monoclinic HfO2, B_i by r²SCAN with HSE06 band edges (remark: a lower state may be missing) => zero phonon line (hole capture at charge -1) 4.62 eV, relaxation energy (hole capture at charge -1) 1.38 eV, mean phonon energy (hole capture at charge -1) 46 meV, lower bound on the Huang Rhys factor (hole capture at charge -1) 30.0, classical barrier to nonradiative capture (hole capture at charge -1) 1.91 eV, emission width at 300 K (hole capture at charge -1) 0.70 eV
c-BN, Fe_i by DD-RSH-CAM (remark: a lower state may be missing; this method missed its lab check on levels) => zero phonon line (electron capture at charge +2) 3.70 eV, relaxation energy (electron capture at charge +2) 0.67 eV, mean phonon energy (electron capture at charge +2) 143 meV, lower bound on the Huang Rhys factor (electron capture at charge +2) 4.7, classical barrier to nonradiative capture (electron capture at charge +2) 3.43 eV, emission peak if radiative (electron capture at charge +2) 3.03 eV
rutile SnO₂ [P4₂/mnm, No. 136], erbium-on-tin substitution by DD-RSH-CAM (remark: a lower state may be missing; this method missed its lab check on levels) => zero phonon line (electron capture at charge 0) 2.39 eV, relaxation energy (electron capture at charge 0) 1.33 eV, mean phonon energy (electron capture at charge 0) 47 meV, lower bound on the Huang Rhys factor (electron capture at charge 0) 28.5, classical barrier to nonradiative capture (electron capture at charge 0) 0.21 eV, emission peak if radiative (electron capture at charge 0) 1.06 eV
3R-MoS2, Cl_S, on the 3a site with 3 Mo neighbours at a mean 2.40 Å by DFT-HSE06 (remark: this method missed its lab check on levels) => zero phonon line (hole capture at charge 0) 0.85 eV
GaN, O_i by r²SCAN with HSE06 band edges (remark: a lower state may be missing) => zero phonon line (electron capture at charge +1) 2.04 eV, relaxation energy (electron capture at charge +1) 0.94 eV, mean phonon energy (electron capture at charge +1) 84 meV, classical barrier to nonradiative capture (electron capture at charge +1) 0.32 eV, emission width at 300 K (electron capture at charge +1) 0.69 eV
cubic CaF2, B_Ca by DD-RSH-CAM (remark: this method missed its lab check on levels) => zero phonon line (hole capture at charge -2) 11.37 eV, relaxation energy (hole capture at charge -2) 2.08 eV, mean phonon energy (hole capture at charge -2) 81 meV, lower bound on the Huang Rhys factor (hole capture at charge -2) 25.5, classical barrier to nonradiative capture (hole capture at charge -2) 10.39 eV, emission peak if radiative (hole capture at charge -2) 9.29 eV
cubic BAs [F-43m, No. 216], H_i by DFT-HSE06 (remark: not checked against measurements) => zero phonon line (hole capture at charge -1) 0.97 eV, relaxation energy (hole capture at charge -1) 0.56 eV
HfZrO4 [Cmmm], interstitial Cu by DFT-HSE06 (remark: a lower state may be missing; this method missed its lab check on levels) => zero phonon line (electron capture at charge +2) 3.01 eV, relaxation energy (electron capture at charge +2) 1.41 eV, mean phonon energy (electron capture at charge +2) 59 meV, classical barrier to nonradiative capture (electron capture at charge +2) 0.46 eV, emission peak if radiative (electron capture at charge +2) 1.61 eV, emission width at 300 K (electron capture at charge +2) 0.75 eV
4H-SiC [P63mc], Pd on Si's site, on the 2b site with 4 C neighbours at a mean 1.89 Å by r²SCAN with HSE06 band edges => zero phonon line (hole capture at charge -1) 1.70 eV, relaxation energy (hole capture at charge -1) 0.24 eV, mean phonon energy (hole capture at charge -1) 81 meV, lower bound on the Huang Rhys factor (hole capture at charge -1) 3.0, classical barrier to nonradiative capture (hole capture at charge -1) 2.16 eV, emission width at 300 K (hole capture at charge -1) 0.35 eV
ferroelectric LiNbO3 [R3c], interstitial Cr by r²SCAN with HSE06 band edges (remark: a lower state may be missing; an unsure finite-size correction; the guest may have taken a host atom's site) => zero phonon line (electron capture at charge +4) 3.20 eV, relaxation energy (electron capture at charge +4) 0.99 eV, mean phonon energy (electron capture at charge +4) 72 meV, lower bound on the Huang Rhys factor (electron capture at charge +4) 13.7, classical barrier to nonradiative capture (electron capture at charge +4) 1.23 eV, emission width at 300 K (electron capture at charge +4) 0.67 eV
ferroelectric LiTaO3, Cl_O by DD-RSH-CAM (remark: this method missed its lab check on levels) => zero phonon line (hole capture at charge 0) 5.87 eV, relaxation energy (hole capture at charge 0) 1.07 eV, mean phonon energy (hole capture at charge 0) 88 meV, lower bound on the Huang Rhys factor (hole capture at charge 0) 12.2, classical barrier to nonradiative capture (hole capture at charge 0) 5.40 eV, emission peak if radiative (hole capture at charge 0) 4.80 eV
B-Ta2O5 [C2/c], Sn on Ta's site by DFT-HSE06 (remark: not checked against measurements) => zero phonon line (electron capture at charge 0) 3.83 eV, relaxation energy (electron capture at charge 0) 1.57 eV, mean phonon energy (electron capture at charge 0) 51 meV, lower bound on the Huang Rhys factor (electron capture at charge 0) 30.7, classical barrier to nonradiative capture (electron capture at charge 0) 0.82 eV, emission peak if radiative (electron capture at charge 0) 2.26 eV
monoclinic ZrO2, Pd_i by DFT-HSE06 (remark: a lower state may be missing; a charge may not be stable; this method missed its lab check on levels) => zero phonon line (hole capture at charge +1) 3.10 eV, relaxation energy (hole capture at charge +1) 1.34 eV, mean phonon energy (hole capture at charge +1) 62 meV, lower bound on the Huang Rhys factor (hole capture at charge +1) 21.7, classical barrier to nonradiative capture (hole capture at charge +1) 0.57 eV, emission peak if radiative (hole capture at charge +1) 1.75 eV
gamma-InSe [R3m, No. 160], Sn_Se, on the 3a site with 3 In neighbours at a mean 2.65 Å by DD-RSH-CAM => zero phonon line (hole capture at charge -1) 0.86 eV, relaxation energy (hole capture at charge -1) 0.20 eV, mean phonon energy (hole capture at charge -1) 12 meV, lower bound on the Huang Rhys factor (hole capture at charge -1) 15.8, classical barrier to nonradiative capture (hole capture at charge -1) 0.57 eV, emission peak if radiative (hole capture at charge -1) 0.67 eV
ceria (CeO2) [Fm-3m, No. 225], Zn_Ce by DD-RSH-CAM => zero phonon line (electron capture at charge +1) 3.21 eV, relaxation energy (electron capture at charge +1) 1.39 eV, mean phonon energy (electron capture at charge +1) 93 meV, lower bound on the Huang Rhys factor (electron capture at charge +1) 15.0, classical barrier to nonradiative capture (electron capture at charge +1) 0.59 eV, emission peak if radiative (electron capture at charge +1) 1.82 eV
α-Al2O3 [R-3c], Cr on Al's site by DD-RSH-CAM (remark: this method missed its lab check on levels) => zero phonon line (hole capture at charge -1) 6.90 eV, relaxation energy (hole capture at charge -1) 1.71 eV, mean phonon energy (hole capture at charge -1) 80 meV, lower bound on the Huang Rhys factor (hole capture at charge -1) 21.3, classical barrier to nonradiative capture (hole capture at charge -1) 3.95 eV, emission peak if radiative (hole capture at charge -1) 5.20 eV
InAl7N8 [Cm], Sb on In's site, an ordered alloy by DFT-HSE06 (remark: a charge may not be stable) => zero phonon line (hole capture at charge +1) 3.20 eV, relaxation energy (hole capture at charge +1) 1.10 eV, mean phonon energy (hole capture at charge +1) 73 meV, lower bound on the Huang Rhys factor (hole capture at charge +1) 15.0, classical barrier to nonradiative capture (hole capture at charge +1) 1.01 eV, emission peak if radiative (hole capture at charge +1) 2.10 eV
α-Si3N4, vanadium substitutional on Si, on the 6c site with 4 N neighbours at a mean 1.74 Å by r²SCAN with HSE06 band edges (remark: this method missed its lab check on levels) => zero phonon line (hole capture at charge -1) 3.07 eV, relaxation energy (hole capture at charge -1) 0.72 eV, mean phonon energy (hole capture at charge -1) 103 meV, lower bound on the Huang Rhys factor (hole capture at charge -1) 7.0, classical barrier to nonradiative capture (hole capture at charge -1) 1.90 eV, emission width at 300 K (hole capture at charge -1) 0.66 eV
wurtzite CdSe [P63mc], Cr on Cd's site by r²SCAN+rVV10 with HSE06 band edges (remark: this method missed its lab check on levels) => zero phonon line (electron capture at charge +1) 0.83 eV, relaxation energy (electron capture at charge +1) 0.29 eV, mean phonon energy (electron capture at charge +1) 21 meV, lower bound on the Huang Rhys factor (electron capture at charge +1) 14.2, classical barrier to nonradiative capture (electron capture at charge +1) 0.25 eV, emission width at 300 K (electron capture at charge +1) 0.30 eV
2H-WSe2 [P63/mmc], Mn on W's site by DFT-HSE06 (remark: this method missed its lab check on levels) => zero phonon line (hole capture at charge -1) 0.87 eV, relaxation energy (hole capture at charge -1) 0.06 eV, emission peak if radiative (hole capture at charge -1) 0.81 eV, emission width at 300 K (hole capture at charge -1) 0.13 eV
CdI2-type HfS2, Ge_S by r²SCAN+rVV10 with HSE06 band edges => zero phonon line (hole capture at charge 0) 0.99 eV
Si, Y_Si by DFT-HSE06 (remark: not converged with the cell's size; a charge may not be stable; not checked against measurements) => zero phonon line (electron capture at charge 0) 0.59 eV, relaxation energy (electron capture at charge 0) 0.25 eV, mean phonon energy (electron capture at charge 0) 25 meV, lower bound on the Huang Rhys factor (electron capture at charge 0) 10.0, classical barrier to nonradiative capture (electron capture at charge 0) 0.12 eV, emission peak if radiative (electron capture at charge 0) 0.35 eV
GeSi3 [P-4m2], Co on Si's site, an ordered alloy, on the 1c site with 4 Si neighbours at a mean 2.36 Å by DD-RSH-CAM (remark: this method missed its lab check on levels) => zero phonon line (electron capture at charge 0) 0.53 eV, relaxation energy (electron capture at charge 0) 0.10 eV, mean phonon energy (electron capture at charge 0) 29 meV, lower bound on the Huang Rhys factor (electron capture at charge 0) 3.3, classical barrier to nonradiative capture (electron capture at charge 0) 0.47 eV, emission peak if radiative (electron capture at charge 0) 0.43 eV